First-principles data

We ran HSE06+D3 on chalcopyrite copper gallium telluride and found that its computed band gap Eg is 1.57 eV. When it is measured, the band gap is 1.24 eV (chalcopyrite, direct). We ran r²SCAN on ordered NaIn0.5Ga0.5Ge2 (space group Cc, monoclinic) and found that its computed band gap Eg is 0.60 eV. When Al1 Ga2 Li1 Mg6 Te9 (space group P2/c, monoclinic) is calculated with HSE, the computed band gap Eg is 0.99 eV. We ran HSE on KMgBr3 (space group Cmcm) and found that its computed band gap Eg is 4.88 eV. When Ag1 Pt2 Sc1 Sn3 Zr2 (space group Imm2, orthorhombic) is calculated with HSEsol, the computed band gap Eg is 0.74 eV. We ran r²SCAN on As1 Ga7 N6 (space group R3, rhombohedral) and found that its computed band gap Eg is 1.62 eV. We ran HSE on Be2 Po3 Zn1 (space group Fdd2, orthorhombic) and found that its computed band gap Eg is 1.68 eV. We ran HSE on bismuth oxyfluoride (space group Pbcm, orthorhombic) and found that its computed band gap Eg is 4.40 eV. Measurements on BiOF (P4/nmm) find a band gap of 3.64 eV. We ran r²SCAN on N1 O5 Sc8 (space group Pmmm, orthorhombic) and found that its computed band gap Eg is 0.00 eV. We ran HSE on Cu2 F2 O1 (space group C2/c, monoclinic) and found that its computed band gap Eg is 3.84 eV. We ran r2SCAN+rVV10 on As7 In1 Se12 (space group Pmc21, orthorhombic) and found that its computed band gap Eg is 0.93 eV. When rubidium germanium iodide (space group R3m, rhombohedral) is calculated with HSE, the computed band gap Eg is 3.77 eV. When AgUS3 (space group R-3) is calculated with r²SCAN, the computed band gap Eg is 1.12 eV. When HfTa3C4 (space group P-3m1) is calculated with r²SCAN, the computed band gap Eg is 0.00 eV. When Al1 C1 N1 Si1 (space group P3m1, trigonal) is calculated with HSE, the computed band gap Eg is 4.12 eV. We ran HSE on Au1 Ga1 O2 (space group R-3m, rhombohedral) and found that its computed band gap Eg is 1.03 eV. When Au2 Cd1 S4 Sn1 (space group P-42c, tetragonal) is calculated with HSE, the computed band gap Eg is 2.33 eV. We ran HSE on ordered GaGeSe0.5S0.5 (space group R3m, rhombohedral) and found that its computed band gap Eg is 0.94 eV. When In1 Nb1 O3 (space group R-3, rhombohedral) is calculated with HSE, the computed band gap Eg is 1.09 eV. When Cl4 Cs6 F30 O1 Re1 Ta5 (space group P1, triclinic) is calculated with HSE, the computed band gap Eg is 2.79 eV. When Mo1 O8 Ti1 W1 (space group P21, monoclinic) is calculated with DD-r2SCANH with spin-orbit coupling, the computed band gap Eg is 3.44 eV. We ran DD-r2SCANH with spin-orbit coupling on K1 Se1 Tl1 (space group Pnma, orthorhombic) and found that its computed band gap Eg is 2.37 eV. We ran HSE on Ba1 Bi4 Cu3 La1 Th1 (space group Cc, monoclinic) and found that its computed band gap Eg is 0.65 eV. We ran HSE on Al2 Ca3 S12 Si3 (space group Ia-3d, cubic) and found that its computed band gap Eg is 2.55 eV. We ran r2SCANh on Hg1 O6 Sr1 Ti2 (space group P42mc, tetragonal) and found that its computed band gap Eg is 3.36 eV. We ran r²SCAN on Cu1 Dy1 In1 (space group P-62m, hexagonal) (remark: 4f levels left out) and found that its computed band gap Eg is 0.00 eV. When C5 Mg1 Si5 (space group P3m1, trigonal) is calculated with TASK, the computed band gap Eg is 1.94 eV. We ran HSE on K3LiFeH6 (space group R-3c) and found that its computed band gap Eg is 3.55 eV. When ZnRh2Se4 (space group Fd-3m) is calculated with HSE, the computed band gap Eg is 1.34 eV. We ran G0W0 with spin-orbit coupling on silver niobate (space group R3c, rhombohedral) and found that its computed band gap Eg is 3.54 eV. Experiment gives AgNbO3 (phase not stated) a band gap of 2.86 eV. When ordered Al2Ge0.5Si0.5As2 (space group R3m, rhombohedral) is calculated with HSE, the computed band gap Eg is 1.67 eV. When B7 In1 Zr4 (space group P-3m1, trigonal) is calculated with GGA-PBEsol, the computed band gap Eg is 0.00 eV.